First-principles data

At the r²SCAN level, neodymium triformate (R3m, no. 160) shows a rms displacement at 298 K (Nd, c) of 0.072 Å, a rms displacement at 298 K (Nd, perpendicular to c) of 0.077 Å, a rms displacement at 298 K (H, c) of 0.120 Å, a rms displacement at 298 K (H, perpendicular to c) of 0.241 Å, a rms displacement at 298 K (C, c) of 0.090 Å and a rms displacement at 298 K (C, perpendicular to c) of 0.117 Å. At the r²SCAN level, Sr3P4O13 (P-1) shows a rms displacement at 298 K (O, a) of 0.112 Å, a rms displacement at 298 K (O, b) of 0.110 Å and a rms displacement at 298 K (O, c) of 0.113 Å.